crystal & space group & case & method & result \\
\hline
Fe2IrRh6 & C2/m & (001) surface, 12.9 Å film & PBEsol+DMFT & largest persistent d-electron local moment in the paramagnet 2.795 μ_B; largest instantaneous d-electron local moment 2.982 μ_B \\
Ru2CoAg & P3m1 & - & PBEsol+DMFT & largest persistent d-electron local moment in the paramagnet 0.707 μ_B; largest instantaneous d-electron local moment 1.616 μ_B; m*/m_band 1.705 \\